With PET-OMat-S+D3(BJ) (machine-learned potential), we obtain for RbTaSBr₄ (space group C2) (remark: without LO-TO splitting) a highest zone-center phonon frequency of 468 cm-1.
With SevenNet-0 (machine-learned potential), we obtain for HfZr3Pd2 (space group P4mm) (remark: without LO-TO splitting) a highest zone-center phonon frequency of 203 cm-1.